Computed values

formula & space group & case & functional & remark & result \\
\hline
orthorhombic Ca3S2SrTe2 & No. 65 & -1.5% (001) biaxial strain & r2SCANh+SOC & - & calculated electronic band gap 2.5 eV \\
cubic CoLa3Sb & No. 221 & - & HISS & without LO-TO splitting & highest-frequency Γ mode without LO–TO splitting 128 1/cm \\